{"formula": "TaPtSe₃Te", "sg": "Cm, No. 8", "case": "biaxially strained by +1% in the (100) plane", "xc": "r²SCAN+D3(BJ)", "density of states within about 0.2 eV of the Fermi energy [states/eV per atom]": 0.549, "strain energy [meV per atom]": 1.751, "average in-plane stress (σxx + σyy)/2 (tensile > 0) [GPa]": 1.228}
{"formula": "AgScInAl", "sg": "Pmmm, No. 47", "case": "uniaxial ε_[010] = +1.5%, ε⊥ = 0", "xc": "SCAN+rVV10", "density of states within about 0.2 eV of the Fermi energy [states/eV per atom]": 0.492, "Fermi velocity averaged over the Fermi surface [10⁵ m/s]": 6.565, "strain energy [meV per atom]": 1.453, "tension-positive uniaxial stress [GPa]": 2.247}